Task: estimate the RPBE result for a 2D slab of Mo2TeS3 (remark: doubtful: it includes the strain energy of another functional's geometry).
Answer: ΔE_f -0.66 eV atom⁻¹

Q: What does r2SCAN give for Rb2Pb2Cl3IBr2 [Pmm2]?
A: The ΔE_f is -1.56 eV atom⁻¹.

Q: What does PBE+D3(BJ) give for In3GaTeSe3 [No. 156]?
A: The ΔE_f is -0.43 eV atom⁻¹.

Q: What does PBE give for In3Ga2P3As2 [R3m]?
A: The ΔE_f is -0.28 eV atom⁻¹.

Q: What does r2SCAN give for Hf8C5 [R-3m] (remark: doubtful: it includes the strain energy of another functional's geometry)?
A: The ΔE_f is -0.94 eV atom⁻¹.

Q: What does PBEsol give for PtPdGeSi [Pmc21]?
A: The ΔE_f is -0.59 eV atom⁻¹.

Q: What does AM05 give for MgCd3O4 [No. 156]?
A: The ΔE_f is -1.39 eV atom⁻¹.

Q: What does PET-OMat-S (machine-learned potential) give for FeCoNi [No. 44]?
A: The ΔE_f is 0.01 eV atom⁻¹.